Formula; Space group; System; Method; Remark; Result
clean Si(100)-p(2×2) surface with asymmetric dimers; -; "Ga atom (in C4H10Ga; bonded to 2 C, and to Si of the surface) of reacted GaEt3 (split into C4H10Ga (on Si) and C2H5 (on Si)), coverage 0.85 per nm²"; r2SCAN ΔSCF on r2SCAN+rVV10 geometries; "not checked against measurements; other products may be lower"; "core-level Ga 2p3/2 binding-energy shift (relative to Ga bonded to 3 C in gaseous GaEt3) -0.91 eV; initial-state part of the Ga 2p3/2 shift (relative to Ga bonded to 3 C in gaseous GaEt3) 1.18 eV; final-state (screening) part of the Ga 2p3/2 shift (relative to Ga bonded to 3 C in gaseous GaEt3) -2.09 eV"
low-density amorphous structure of InGaZnO4 at 5.24 grams per cubic centimetre; -; "Ga atom (bonded to 4 O; 3.77 Å from the defect) at an O vacancy (charge 0; the missing O was bonded to 2 In, 1 Ga and 1 Zn; nearest metals Ga at 1.6 Å, Zn at 1.7 Å, In at 2.5 Å, In at 3.2 Å and Ga at 3.8 Å)"; LAK on r2SCAN geometries; "such values missed their lab check; a learned potential made the glass"; quadrupole coupling C_Q of ⁷¹Ga -5.5 MHz
gaseous SeOF; -; name: fluorooxoselenium; B2GP-PLYP-D3(BJ)//ωB97X-D3(BJ); -; adiabatic electron affinity 1.74 eV
silicon–barium neutral-atom pair in isolation; -; lowest electronic state found, relative to the separate atoms; scalar-relativistic PBE0; not checked against measurements; "interaction energy (1.2 Å apart) 73.67 eV; interaction energy (1.3 Å apart) 50.21 eV; interaction energy (1.4 Å apart) 33.68 eV; interaction energy (1.5 Å apart) 22.24 eV; interaction energy (1.6 Å apart) 14.43 eV; interaction energy (1.8 Å apart) 5.561 eV"
the reaction Ir(acac)3* → Ir(acac)2* + acac* on Ir(111) precovered with 5.0 O per nm²; -; 1.61 nm² cell, acac: acetylacetonate; optB88-vdW//rev-vdW-DF2; "the same calculation in rev-vdW-DF2 missed its lab check on clean surfaces' barriers; the clean surface was searched harder than the layer; DFT didn't follow the whole path; the clean surface's value is doubtful"; energy of the transition state less that on the clean surface, both relative to the gas 0.28 eV
gaseous ZrEtCl2; -; name: dichloro(ethyl)zirconium; binary-encounter-Bethe (BEB) theory on Hartree-Fock orbitals with an ωB97M-V threshold; "not checked against measurements; Hartree-Fock's electronic state may differ from DFT's"; "total electron-impact ionization cross section at 8 eV 0.174 Å²; total electron-impact ionization cross section at 10 eV 0.486 Å²; total electron-impact ionization cross section at 12 eV 0.964 Å²; total electron-impact ionization cross section at 15 eV 2.78 Å²; total electron-impact ionization cross section at 20 eV 6.60 Å²; total electron-impact ionization cross section at 30 eV 11.6 Å²"
Ga2O3 (amorphous); -; O atom (bonded to 3 Ga at 1.85 to 1.98 Å) (the lower in coupling of 2 such), defect-free, quenched sample 4; r2SCAN with semicore states; "such values missed their lab check; a learned potential made the glass"; quadrupole coupling C_Q of ¹⁷O 5.31 MHz
beta-N4Si3; #176; nearest-neighbor v_N–B_Si pair, charge +1, spin 1/2, on the N site with 3 Si at a mean 1.73 Å, about Cs symmetry, nucleus: N with 3 Si at 1.70 to 1.76 Å, 1.7 Å from the atom with the most spin, mean of 2 alike; PBEsol on HSE06 geometries; this charge is never the stable one; "isotropic ¹⁴N hyperfine coupling a 5.68 MHz; axial ¹⁴N hyperfine coupling b (A∥ = a + 2b) 1.44 MHz; quadrupole coupling eQVzz/h of ¹⁴N -2.13 MHz; net spin on the atom (in its Voronoi cell) 0.027 electrons"
oxygen vacancy in amorphous In–Zn–O (In:Zn = 2:1); -; Fermi level at the conduction band minimum, against ½O2; DD-PBE0; "a learned potential made the glass; not checked against measurements"; "standard deviation over samples of the formation energy at the most stable site (charge +2) 0.18 eV; standard deviation over samples of the formation energy at the most stable site (charge 0) 0.18 eV"
amorphous Hf41Si11N48 with one Hf atom replaced by Ag; -; mean over sites; RPBE on r2SCAN geometries; "not checked against measurements; a learned potential made the glass"; substitution energy (against bulk Ag and bulk Hf) 3.27 eV
reaction WOCl4(g) → W(s) + 2 Cl2(g) + 1/2 O2(g); -; -; ωB97M-V with measured sublimation enthalpies; this method missed its lab check; reaction enthalpy at 298 K 6.46 eV
gas-phase reaction Se(NHMe)2 → Se(NHMe) + NHMe; -; -; CCSD(T)//PBE0-D3(BJ); not checked against measurements; bond dissociation enthalpy at 298 K 213.0 kJ/mol
cubic Al; #225; Zn replacing Al at the peak of the γ-surface path for a 1/6[11-2] displacement on (111); r2SCAN; -; "distance from Zn to its nearest atom (on the site nearest the fault plane) 2.773 Å; distance from Zn to its nearest atom (far from the fault) 2.818 Å; relaxation volume (far from the fault) -1.1 Å³"
cubic NiSi2; #225; Ni_i; PBEsol; the same calculation in r2SCAN missed its lab check on diffusion in compounds; migration barrier 1.57 eV
amorphous Hf2Si2O5N2; -; reaction Hf-O + H2O → Hf-OH + H-O of one molecule with one Hf-O bond, at one 2.11 Å bond picked as typical, with the attacked Hf bonded to 4 O and 2 N, and the leaving O to 1 Si and 2 Hf at angles of 97° and 100° to the bond, in the product; r2SCAN+rVV10; "a learned potential made the glass; other bonds change too; the attacked bond doesn't fully break"; "Bader charge of the attacked Hf 2.54 e; Bader charge of the leaving O -1.47 e; Bader charge of the molecule's O -1.33 e; Bader charge of the transferred H 0.68 e"
SiO2(101) surface (α-cristobalite) bearing 4.9 OH/nm² as single silanols; -; reaction O-H* + TaCl5 → O-TaCl4* + HCl (first ligand exchange), 1.63 nm² cell; transition-state theory on rev-vdW-DF2//r2SCAN+rVV10; "r2SCAN+rVV10 missed its lab check on barriers; the products lie above the transition state"; log10 of the rate constant of crossing the barrier in s⁻¹ (from the adsorbed state, 400 °C) 9.2